Computed values

formula & system & method & remark & stable charge state at the VBM of Si0.5Ge0.5 [e] & stable charge state at the CBM of Si0.5Ge0.5 [e] \\
\hline
missing germanium atom near the interface of pseudomorphic Si0.5Ge0.5 on Si(001) & 2.1 Å into the Si0.5Ge0.5 from interface 1, site bonded to 4 Si & HSE06 & one site in one model; shallow levels aren't counted; a nearby site is lower; a lower state of another sort isn't counted & 0.00 & -2 \\